Task: estimate the phonons at Γ and the response to a field (r²SCAN+rVV10) result for NaBiTeSe (R3m, #160) (temperature: 300, bands: hse06, carriers: holes, doping: 19).
Answer: static dielectric constant εs (AMSET input) 41.4 and effective polar optical phonon energy 20 meV

Q: What does phonons at Γ and the response to a field (r²SCAN+rVV10) give for CdSbAs (I212121) (temperature: 600, bands: hse06, carriers: holes, doping: 19)?
A: The static dielectric constant εs (AMSET input) is 22.5 and the effective polar optical phonon energy is 11 meV.

Task: estimate the phonons at Γ and the response to a field (r²SCAN) result for monoclinic barium bismuthate (C2/m, #12) (temperature: 900, bands: hse06, carriers: holes, doping: 19).
Answer: static dielectric constant εs (AMSET input) 34.7 and effective polar optical phonon energy 43 meV

Task: estimate the phonons at Γ and the response to a field (r²SCAN) result for La3Au3BiSb3 (R3c, #161) (temperature: 900, bands: hse06, carriers: holes, doping: 19).
Answer: static dielectric constant εs (AMSET input) 30.3 and effective polar optical phonon energy 13 meV

Task: estimate the phonons at Γ and the response to a field (r²SCAN+rVV10) result for LiBa6ScTe4S6 (P-3) (temperature: 600, bands: hse06, carriers: electrons, doping: 19).
Answer: static dielectric constant εs (AMSET input) 14.4 and effective polar optical phonon energy 23 meV

Q: What does phonons at Γ and the response to a field (r²SCAN+rVV10) give for ordered CdSnSb0.5P1.5 (C2, #5)?
A: The static dielectric constant εs (AMSET input) is 15.1 and the effective polar optical phonon energy is 33 meV.

Task: estimate the phonons at Γ and the response to a field (r²SCAN+rVV10) result for AgAlGeTe4 (I-4, #82) (temperature: 600, bands: hse06, carriers: holes, doping: 19).
Answer: static dielectric constant εs (AMSET input) 12.3 and effective polar optical phonon energy 21 meV

Q: What does phonons at Γ and the response to a field (r²SCAN+rVV10) give for W3MoTe8 (P63/mmc) (temperature: 900, bands: hse06, carriers: electrons, doping: 19)?
A: The static dielectric constant εs (AMSET input) is 15.5 and the effective polar optical phonon energy is 28 meV.